Computed values

When Sr4SiAs4 (space group P4_2/nmc) is calculated with r²SCAN+rVV10, the EFG tensor eigenvalue Vzz for Sr is -2.51 ×10²¹ V/m², the Sr quadrupolar asymmetry parameter ηQ is 0.91, the size of the Sr NMR quadrupolar coupling CQ is 18.5 MHz, the maximum strontium nuclear quadrupole resonance (NQR) frequency is 2.87 MHz, the EFG tensor eigenvalue Vzz for Si is 0.193 ×10²¹ V/m² and the Si quadrupolar asymmetry parameter ηQ is 0.00.
When KCuMnS3 (space group P2_1/m) is calculated with r²SCAN, the density of states at the Fermi level is 0.28 per eV per atom.
We ran r²SCAN on NiSiTe (space group Pca2_1) and found that its interband imaginary permittivity ε″ at 0.5 eV is 7.5, its interband imaginary permittivity ε″ at 0.75 eV is 8.0, its interband imaginary permittivity ε″ at 1 eV is 20, its interband imaginary permittivity ε″ at 1.25 eV is 28, its interband imaginary permittivity ε″ at 1.5 eV is 34 and its interband imaginary permittivity ε″ at 2 eV is 37.
We ran r²SCAN on La11Fe4Ge6 (space group C2/m) and found that its Js is 0.045 T and its spin polarization at the Fermi level is 38 %.